Computed values

cubic zirconium nitride (ZrN) [Fm-3m, no. 225], in tension along [211], other stresses relaxed / r2SCAN / min. phonon freq. (15% tensile strain, small-supercell q-points, excl. Γ acoustic modes, imaginary if < 0): 1.66 THz